Simulation summary

Task: estimate the rev-vdW-DF2 on r²SCAN+rVV10 geometries result for one H₂O molecule on free-standing monolayer h-BN with a four-atom pore (one N and its three nearest neighbours) whose 6 edge atoms are each terminated by one H (remark: r2SCAN+rVV10 missed its lab check on the few such cases measured; partly strain, at r2SCAN+rVV10's lattice constant).
Answer: permeation transition-state energy relative to the gas phase 0.54 eV and activation barrier Ea for the physisorbed species to penetrate the sheet 0.90 eV

Q: What does RPBE-D3(0) on r²SCAN+rVV10 geometries give for a lone HF molecule on free-standing monolayer 1H-MoS₂ with a hole of one ring made by removing three Mo and three S columns (remark: r2SCAN+rVV10 missed its lab check on the few such cases measured; the empty sheet may be in a higher spin state; one such state, which may not be the lowest)?
A: The dissociative chemisorption energy with respect to the gas-phase reference is -1.93 eV.

Task: estimate the RPBE-D3(0) on r²SCAN+rVV10 geometries result for one H2 molecule on free-standing monolayer 1H-WS2 with a vacancy of one W and three of its S neighbours (cut from the upper face) (remark: r2SCAN+rVV10 missed its lab check on the few such cases measured; the defect has reconstructed, with an atom moved to another site; one such state, which may not be the lowest).
Answer: dissociative chemisorption energy with respect to the gas-phase reference -0.42 eV